Computed values

CoNi2Cu3Zn3Al3 [No. 35] by SevenNet-0 (machine-learned potential) → aggregate shear-wave velocity VS 1.895 km s⁻¹, elastic Debye temperature θD 274.1 K
TaGeAs [No. 153] by rev-vdW-DF2 → aggregate shear-wave velocity VS 2.559 km s⁻¹, elastic Debye temperature θD 331.1 K
Cd2PtO4 [No. 55] by DFT (PBEsol) → aggregate shear-wave velocity VS 2.321 km s⁻¹, elastic Debye temperature θD 338.1 K
Al2SSe2 [No. 44] by DFT (PBEsol) → aggregate shear-wave velocity VS 2.428 km s⁻¹, elastic Debye temperature θD 279.0 K
ordered Ge2Te0.5Se0.5S2 [No. 1] by hybrid DFT (HSE06) (remark: doubtful: it relaxed to a cell whose proportions differ from the given one's by over 8%) → aggregate shear-wave velocity VS 1.303 km s⁻¹, elastic Debye temperature θD 131.2 K
LaMnAs [P4/nmm] by rVV10 → aggregate shear-wave velocity VS 2.415 km s⁻¹, elastic Debye temperature θD 287.9 K
ordered CuTa0.25Nb0.75O3 [No. 5] by MACE-MPA-0 (machine-learned potential) → aggregate shear-wave velocity VS 2.165 km s⁻¹, elastic Debye temperature θD 295.2 K
Sn3Ge3Se2S2Te2 [Cm] by DFT (PBEsol) → aggregate shear-wave velocity VS 2.011 km s⁻¹, elastic Debye temperature θD 228.2 K
Co4Ni2Pt3 [No. 12] by EAM (force field) → aggregate shear-wave velocity VS 2.019 km s⁻¹, elastic Debye temperature θD 293.4 K
Cs4SnPbSb4 [No. 23] by DFT (PBEsol) → aggregate shear-wave velocity VS 0.945 km s⁻¹, elastic Debye temperature θD 88.01 K
CaBi2S4 [C2/m] by DFT (PBEsol) → aggregate shear-wave velocity VS 1.912 km s⁻¹, elastic Debye temperature θD 209.5 K
Cd2SnS3 [No. 71] by DFT (r2SCAN) → aggregate shear-wave velocity VS 2.400 km s⁻¹, elastic Debye temperature θD 286.3 K